Q: What does DFT-r2SCAN give for the Mo(3d) photoemission peak of alpha-MoB (reference: molybdenum, in space group 229)?
A: The electron binding energy with the Fermi level taken as zero is 228.12 eV, the ΔBE is 0.22 eV, the initial-state CLS is 0.31 eV and the final-state contribution to the core-level shift is -0.09 eV.

Q: What does HSE06 with spin–orbit coupling give for holes in copper beryllium gallium selenide CuBeGaSe3 (space group No. 8)?
A: The thermopower at 600 K for a doping level of 1e+18 cm⁻³ is 624 μV K⁻¹, the thermopower at 600 K for a doping level of 1e+19 cm⁻³ is 426 μV K⁻¹, the thermopower at 600 K for a doping level of 1e+20 cm⁻³ is 229 μV K⁻¹ and the thermopower at 600 K for a doping level of 1e+21 cm⁻³ is 58 μV K⁻¹.

Q: What does HSE06 with spin–orbit coupling give for holes in niobium selenide Nb2Se9 (space group No. 2)?
A: The thermopower at 900 K for a doping level of 1e+18 cm⁻³ is 729 μV K⁻¹, the thermopower at 900 K for a doping level of 1e+19 cm⁻³ is 559 μV K⁻¹, the thermopower at 900 K for a doping level of 1e+20 cm⁻³ is 361 μV K⁻¹ and the thermopower at 900 K for a doping level of 1e+21 cm⁻³ is 163 μV K⁻¹.

Task: estimate the HSE06 with spin–orbit coupling result for electrons as charge carriers in barium copper oxide Ba2Cu2O3 (space group No. 12).
Answer: thermopower at room temperature for a doping level of 1e+18 cm⁻³ -606 μV K⁻¹, thermopower at room temperature for a doping level of 1e+19 cm⁻³ -412 μV K⁻¹, thermopower at room temperature for a doping level of 1e+20 cm⁻³ -251 μV K⁻¹ and thermopower at room temperature for a doping level of 1e+21 cm⁻³ -127 μV K⁻¹

Task: estimate the DFT-r2SCAN result for AgAlSiO4 (space group No. 82) (remark: signs depend on the cell's orientation).
Answer: SHG coefficient d31 -0.41 pm/V and SHG coefficient d14 0.04 pm/V

Task: estimate the DFT-r2SCAN result for the vanadium carbide V3C2 (space group No. 167).
Answer: temperature coefficient of resistivity at room temperature 0.43 % per K, 77 K resistivity 4.6 micro-ohm cm, resistivity of a 8 nm nanowire along the most favorable of the three axes at room temperature 36 micro-ohm cm, current-weighted average electron MFP ⟨ℓ⟩ at room temperature 2.2 nm, transport relaxation time τtr (Drude model, 300 K) 6.7 fs and electronic thermal conductivity from the Wiedemann–Franz law at room temperature 14 W/mK

Task: estimate the DFT-r2SCAN result for intermetallic TaW7 (space group No. 229).
Answer: critical temperature for superconductivity with Coulomb parameter μ* = 0.10 0.00 K and critical temperature for superconductivity with Coulomb parameter μ* = 0.16 0.00 K

Q: What does r2SCAN+rVV10 give for CsTbSiS4 (space group No. 19) (at 300 K)?
A: The phonon frequency at 50% of cumulative κ_lat (grain size 100 nm) is 43 cm-1 and the phonon frequency at 90% of cumulative κ_lat (grain size 100 nm) is 148 cm-1.

Task: estimate the DFT-r2SCAN result for Zn2P2S7 (space group No. 5) (at 600 K).
Answer: third-order force as a percentage of the second-order force for classical thermal displacements 23, 4ph percentage of the scattering rate of heat-carrying modes 18 and Wigner coherence term as a percentage of total κL 7

Task: estimate the DFT-r2SCAN result for intermetallic Pt2In3 (space group No. 164).
Answer: resistivity at room temperature with current parallel to a 7.8 micro-ohm cm and resistivity parallel to c at room temperature 15 micro-ohm cm

Q: What does PBEsol with spin–orbit coupling give for intermetallic ThRhGa (space group No. 189)?
A: The temperature coefficient of resistivity at room temperature is 0.35 % per K, the 77 K resistivity is 8.5 micro-ohm cm, the resistivity of a 8 nm nanowire along the most favorable of the three axes at room temperature is 41 micro-ohm cm, the current-weighted average electron MFP ⟨ℓ⟩ at room temperature is 4.3 nm, the transport relaxation time τtr (Drude model, 300 K) is 11 fs and the electronic thermal conductivity from the Wiedemann–Franz law at room temperature is 16 W/mK.

Q: What does r2SCAN+U and HSE06 give for CsFe(HPO4)F2 (space group No. 20)?
A: The ε∞ is 2.60, the ionic permittivity is 6.68, the refractive index n is 1.61, the n_max − n_min is 0.046, the R (below Eg) is 0.055 and the electronic part of the polarisability (αel) is 11.9 Å³ per formula unit.